Calculated properties

formula; space group; theory; calculated band gap [eV]
cubic CrGa2Mn; Fm-3m, #225; GGA-PBEsol; 0.00